With r2SCAN meta-GGA, we obtain for zirconium germanate in R-3m, #166 (+2.4% shear strain between [1-100] and [0001]) an energy relative to the unstrained cell of 0.730 meV/atom and a shear stress of 0.371 GPa.
With GGA-PBEsol, we obtain for In2GaP3 in Imm2 (-0.8% uniaxial strain along [001]) an energy relative to the unstrained cell of 0.333 meV/atom and a uniaxial stress, positive in tension of -0.537 GPa.